Calculated properties

Q: What does r²SCAN give for CuZn2WO6 (P21/c)?
A: The mean electron mass is 4.20 m_e.

Q: What does r2SCAN+rVV10 give for Na3Ba2SrAs2P (Amm2, No. 38)?
A: The mean electron mass is 0.44 m_e.